an extra Ca atom in borosilicate glass with four B to 15 Si, charge +1, mean over cells' lowest sites by DFT (r2SCAN) (remark: this method missed its lab check; the glass is a bond-switching model; charge or spin leaves the guest in some cells) => distance from Ca to its nearest atom 2.32 Å